## hexagonal LiZn<sub>3</sub>(0001) surface (P6<sub>3</sub>/mmc), t<sub>film</sub> = 4.3 Å
DFT-PBEsol results
density of states within about 0.2 eV of the Fermi level: 0.389 states/eV per atom

## trigonal ZrTi(10-10) surface (P-3m1), t<sub>film</sub> = 7.9 Å
DFT-PBE results
density of states within about 0.2 eV of the Fermi level: 1.458 states/eV per atom

## B19 WIr(100) surface, t<sub>film</sub> = 6.7 Å
DFT-PBEsol results
density of states within about 0.2 eV of the Fermi level: 0.938 states/eV per atom

## tetragonal Cu<sub>2</sub>As(100) surface (P4/nmm), t<sub>film</sub> = 9.6 Å
revPBE results
density of states within about 0.2 eV of the Fermi level: 0.326 states/eV per atom

## hexagonal close-packed Zn
DFT-PBE results
density of states within about 0.2 eV of the Fermi level: 0.195 states/eV per atom
mean Fermi velocity: 14.07 10⁵ m/s

## orthorhombic Mn<sub>2</sub>CoNiP<sub>2</sub>(100) surface (Pmn2<sub>1</sub>), t<sub>film</sub> = 3.4 Å
DFT-PBEsol results
density of states within about 0.2 eV of the Fermi level: 0.714 states/eV per atom
spin polarisation near the Fermi level: -11.26 %
largest spin moment on one atom: 3.096 μB

## α-MoSi<sub>2</sub>(001) surface, t<sub>film</sub> = 7.9 Å
WC results
density of states within about 0.2 eV of the Fermi level: 0.530 states/eV per atom

## Fe, slab model of the (111) surface, ≈8 Å thick, Fe → Co substitution at the outermost Fe sites
DFT-PBEsol results
remark: doubtful
density of states within about 0.2 eV of the Fermi level: 1.628 states/eV per atom
spin polarisation near the Fermi level: -20.80 %
largest spin moment on one atom: 1.779 μB

## trigonal Si<sub>3</sub>C(11-20) surface (P3m1), t<sub>film</sub> = 10.1 Å
DFT-r2SCAN results
density of states within about 0.2 eV of the Fermi level: 0.106 states/eV per atom

## L12 Ni<sub>3</sub>Fe(111) surface, t<sub>film</sub> = 6.1 Å
DFT-PBE results
density of states within about 0.2 eV of the Fermi level: 0.918 states/eV per atom
spin polarisation near the Fermi level: -71.14 %
largest spin moment on one atom: 3.015 μB

## MoReS4 (Cm), sheet, 2 layers
DFT-PBE results
density of states within about 0.2 eV of the Fermi level: 0.467 states/eV per atom

## rhombohedral AgAlTe<sub>2</sub> (R-3m)
DFT-r2SCAN results
density of states within about 0.2 eV of the Fermi level: 0.265 states/eV per atom
mean Fermi velocity: 4.814 10⁵ m/s

## orthorhombic Ni<sub>2</sub>Ge(001) surface, t<sub>film</sub> = 14.5 Å
DFT (LDA) results
density of states within about 0.2 eV of the Fermi level: 0.552 states/eV per atom

## FeB-type TiSi (Pnma), (001) surface, 10.0 Å film
DFT-r2SCAN results
density of states within about 0.2 eV of the Fermi level: 0.770 states/eV per atom

## NiAs2 (Fm-3m), (311) surface, 8.8 Å film
DFT-PBE results
density of states within about 0.2 eV of the Fermi level: 0.519 states/eV per atom

## Hf2Pd (I4/mmm)
DFT-PBEsol results
density of states within about 0.2 eV of the Fermi level: 0.594 states/eV per atom
mean Fermi velocity: 4.840 10⁵ m/s